DFT results

- lithium tantalum oxide (Li₇TaO₆) in R3, no. 146: r2SCAN meta-GGA K0 103 GPa
- yttrium tantalum silicide (YTaSi) in P4/nmm, no. 129: r2SCAN meta-GGA K0 112 GPa